At the r2SCAN meta-GGA level, GaN (P63mc) (wurtzite structure, under a constant hydrostatic pressure of 4 GPa, in tension along [2-1-10], other stresses relaxed, stress and strain counted from the hydrostatic state) shows a transverse strain perpendicular to the loading direction and to [0001] at 15% tensile strain of -5.7 %, a transverse strain perpendicular to the loading direction and to [0001] at 17.5% tensile strain of -6.8 %, a transverse strain perpendicular to the loading direction and to [0001] at 20% tensile strain of -8.0 %, a transverse strain perpendicular to the loading direction and to [0001] at 22.5% tensile strain of -9.6 %, a transverse strain perpendicular to the loading direction and to [0001] at 23.8% tensile strain of -10.5 % and a transverse strain perpendicular to the loading direction and to [0001] at 25% tensile strain of -11.5 %.

At the PBE0-D3(BJ) level, the gas-phase reaction Sn(NCO)4 → Sn(NCO)3 + NCO shows a Sn-L bond length in the reactant (L = leaving ligand, bound through N) of 1.988 Å, a total Wiberg-Mayer bond order to the leaving ligand of 0.73, a relaxed force constant (1/compliance constant) of the scissile bond of 288 N/m, a Q_Bader(L), L = leaving ligand, reactant geometry of -0.61 e and an electronic bond dissociation energy without fragment relaxation of 364 kJ/mol.

At the rev-vdW-DF2 with HSE06 band edges level, substitutional Ba on the Si site (Ba_Si) in 3C-SiC (chemical potentials referenced to the elemental phases) (remark: not converged with the cell's size; not checked against measurements) shows a formation energy with the Fermi level at midgap of 9.32 eV and an equilibrium charge state for a mid-gap Fermi level of 1 e.

According to r2SCAN+rVV10, the etch step *RuF3 + *F → RuF4(g) (the Ru is an adatom, and takes F from the terrace) on Ru(0001) bearing 1.0 terrace F per nm² (lateral cell area of 1.01 nm²) (remark: a structure isn't fully relaxed) has a r(Ru-F) at the TS, bond formed of 2.12 Å, a Ru-F interatomic distance at the saddle point, shorter of two bonds the reaction breaks of 3.06 Å, a Ru–F distance at the saddle point, longer of two bonds broken by the reaction of 4.64 Å and a lower bound on the imaginary-mode wavenumber of the transition state of 91 cm⁻¹.

At the DFT (PBEsol) level, the band of the Si-O stretch of O bonded to C and Si (mixed with the motion of the slab's own bonds; O-C stretch of CH3 bonded to O; 8 modes per cell) on alpha-cristobalite SiO2 (101) surface carrying 4.9 × 10¹⁴ OCH3/cm² (lateral cell size 1.6 nm²) (remark: not checked against measurements; less sure, as it couples to atoms that were held) shows a per-cell infrared absorption intensity for light polarized normal to the surface of 190 km/mol.

According to r2SCAN + harmonic transition-state theory, migration of the Cl interstitial in Ta2N (P-31m) (at rest Cl takes a site of N and pushes that atom out, in the fastest direction, within the (001) plane, under 1 bar of Cl2, as if the solution stayed dilute and no compound formed) (remark: not checked against measurements; the lowest interstitial has a host atom off its site, which may take a high barrier to reach; the small cell strains the saddle, raising its energy; reaching this path from the most stable site may cost more) has a log₁₀ of the permeability Φ (atoms m⁻¹ s⁻¹) at 100 °C of -63.3, a log₁₀ of the permeability Φ (atoms m⁻¹ s⁻¹) at 400 °C of -27.6 and a log₁₀ of the permeability Φ (atoms m⁻¹ s⁻¹) at 800 °C of -11.0.

According to DFT (PBEsol), polar orthorhombic (Pca21) ZrO2 with Y on 6.25% of the cation sites and compensating vacancies on 1.56% of the O sites ((111) epitaxial film, biaxial strain of -2%, alloy modelled by one Zr30Y2O63 SQS, spatially uniform switching where the spacer layers turn polar and the polar layers turn into spacers) (remark: the same calculation in r2SCAN+rVV10 missed its lab check; real films switch at far lower fields) has a theoretical intrinsic coercivity from the steepest slope of the polarization-reversal path, forward of 7.8 MV/cm and an intrinsic Ec from the steepest slope of the path (backward) of 5.2 MV/cm.

At the r2SCAN meta-GGA level, the Σ7 (321)[-111] symmetric tilt grain boundary in rock-salt MgO (remark: not checked against measurements) shows a GB energy of 2.568 J/m2 and a GB excess volume per unit area of 0.53 Å.

According to r2SCAN meta-GGA, O vacancy with added N near the amorphous Al2O3/amorphous In3GaZn2O8 interface (z = 0.6 Å into amorphous In3GaZn2O8, with z = 0 at interface 2) (remark: one site in one model; a lower structure may be missing; not checked against measurements) has a nitrogen binding energy (positive when bound, relative to the free atom) for EF at the bottom of the conduction band of amorphous In3GaZn2O8 of 4.64 eV.

At the r2SCAN+rVV10 level, ClF3 adsorbate on the clean (110) surface of tungsten (coverage 0.88 per nm², reacted: split into Cl (on W) and 3 × F (on W), 3 Cl-F bonds opened) shows a change in nonlocal dispersion energy on adsorption of -0.41 eV.

According to rev-vdW-DF2//r2SCAN+rVV10, the reaction C6H9* + H* → BuCCH at a full inhibitor layer of 1-hexyne (bound by BuCCH + OH* → C6H9* + H2O; 5.0 per nm²) on OH-terminated amorphous HfO2 (6.7 OH nm⁻²) (lateral cell area: 1.19 nm²) (remark: r2SCAN+rVV10 missed its lab check on layers' densities and losses; one patch of a glass that a learned potential made; the reference surface relaxed to a lower form) has an energy barrier to reaction of 0.60 eV, an energy of reaction to the adsorbed products of -0.13 eV, an energy of reaction to the separated products of 0.34 eV and a desorption energy of the gaseous by-product of 0.46 eV.

According to optB88-vdW//r2SCAN+rVV10, the reaction O-H* + HfCp(OMe)3 → O-Hf(C5H5)(OMe)2* + MeOH (HfCp(OMe)3 = (cyclopentadienyl)trimethoxohafnium) on Cu2O(100) surface bearing 5.6 bridging OH groups per nm², representing the native oxide of copper (lateral cell area: 1.43 nm²) (remark: r2SCAN+rVV10 missed its lab check on barriers) has a transition-state energy relative to the adsorbed state of 0.21 eV and an apparent activation energy relative to the separated reactants of -1.02 eV.